Simulation summary

PBEsol predicts that orthorhombic Zr2LuLaO7 (Imma, orthorhombic) (remark: doubtful) has a directionally averaged hole effective mass (harmonic mean) of 1.367 m₀. PBE+D3(BJ) predicts that BiSbS3 (Cm) has a directionally averaged hole effective mass (harmonic mean) of 0.784 m₀.